{"formula": "O-Ru(PhEt)(Et-chd·H)* on a-SiO2 (4.1 OH per nm²), formed by reaction of Ru(PhEt)(Et-chd) with O-H*", "case": "reaction Ru(PhEt)(Et-chd·H)* + H2 → RuH(PhEt)* + Et-chd·H2, 1.45 nm² supercell", "xc": "rev-vdW-DF2//r2SCAN+rVV10", "remark": "not checked against measurements; a higher saddle may lie on the way; a lower path may exist; one patch of a glass that a learned potential made; the precursor's own reaction is doubtful; the slab has a lower form", "activation energy Ea referenced to the adsorbed state [eV]": 0.84, "energy of the transition state with respect to the separated reactants [eV]": 0.76}
{"formula": "gaseous nHexNH2", "case": "name: hexylamine", "xc": "ωB97X-D3(BJ)", "shortest bond distance r(C–H) [Å]": 1.102, "r_max(C–H) [Å]": 1.110, "C–C bond distance [Å]": 1.528, "carbon–nitrogen bond length [Å]": 1.464, "nitrogen–hydrogen bond length [Å]": 1.014}
{"formula": "H2O/Co(0001)", "xc": "rev-vdW-DF2", "remark": "this method missed its lab check", "surface binding energy of the adsorbate, Eb (negative if bound) [eV]": -0.44}
{"formula": "Al2O3 (amorphous, 7.2 surface F per nm²)", "case": "C atom (bonded to 3 H and C; one of 2 alike) of intact adsorbed acetylacetone (enol), 0.90 nm⁻² coverage", "xc": "HSE06 ΔSCF on r2SCAN+rVV10 geometries", "remark": "its lab check passed, but had no case like this; one small patch, and a learned potential made the glass; the surface is metastable, as it has a lower form", "BE(C 1s) relative to E_vac of the surface prior to adsorption (single-line experimental calibration) [eV]": 291.66}
{"formula": "gaseous MoI3", "case": "10 Pa in 100 Pa of N2", "xc": "unimolecular rate theory on ωB97M-V//PBE0-D3(BJ)", "remark": "this method missed its lab check on main-group rates", "upper bound on the total one-step unimolecular decomposition rate constant, as log10(k/s⁻¹), at 100 °C": -18.4, "upper bound on the total one-step unimolecular decomposition rate constant, as log10(k/s⁻¹), at 200 °C": -12.1, "upper bound on the total one-step unimolecular decomposition rate constant, as log10(k/s⁻¹), at 300 °C": -8.0, "upper bound on the total one-step unimolecular decomposition rate constant, as log10(k/s⁻¹), at 400 °C": -5.2, "minimum possible temperature for the overall single-step unimolecular decomposition rate to reach 0.01 s⁻¹ [°C]": 580}
{"formula": "C2F3⁻ + CF3 dissociation channel of gas-phase C3F6⁻", "case": "parent molecule: hexafluoropropene", "xc": "ωB97M-V//ωB97X-D3(BJ)", "remark": "not checked against measurements", "dissociation energy at 0 K [eV]": 2.65}
{"formula": "P-substituted SiGe (F-43m, 0.926% P occupancy on the Ge site, 2.2×10²⁰ cm⁻³)", "case": "ordered alloy supercell, periodic charge-neutral doping, pristine r2SCAN lattice constants, SOC not included", "xc": "LAK on r2SCAN geometries", "remark": "not checked against measurements", "L-valley energy relative to the conduction band minimum in the undoped host [eV]": 0.451}
{"formula": "gaseous AsClBr2", "case": "name: dibromochloroarsine", "xc": "ωB97M-V//ωB97X-D3(BJ)", "As 4p contribution to the orbital occupied by the extra electron at the optimized anion geometry [%]": 69, "Br 4p contribution to the orbital occupied by the extra electron at the optimized anion geometry [%]": 21, "Cl 3p contribution to the orbital occupied by the extra electron at the optimized anion geometry [%]": 9, "RMS orbital radius of the additional electron in the relaxed negative ion [Å]": 2.0}